Simulation summary

With PW91, we obtain for InGaNSb (No. 160) a lowest optical phonon at the zone centre (negative if imaginary) of 58.00 cm⁻¹.